First-principles data

With r2SCAN, we obtain for Nd3GaO6 (space group Cmc21) a powder d_eff of 1.45 pm/V, a largest nonlinear optical coefficient d with fundamental and second harmonic polarised in the same direction of 2.44 pm/V and a Miller's ratio of 0.054 pm/V.
Calculations on ordered Mg0.75Zn0.25O (space group Pmmm) with r2SCAN yield a root mean square displacement (RMSD) of Mg along the crystallographic a axis at 298 K of 0.064 Å, a b-axis RMS displacement of Mg at 298 K of 0.065 Å, a 298 K rms displacement ⟨u_c²⟩^(1/2) of magnesium atoms of 0.065 Å, a root mean square displacement (RMSD) of Zn along the crystallographic a axis at 298 K of 0.070 Å, a b-axis RMS displacement of Zn at 298 K of 0.065 Å and a 298 K rms displacement ⟨u_c²⟩^(1/2) of zinc atoms of 0.068 Å.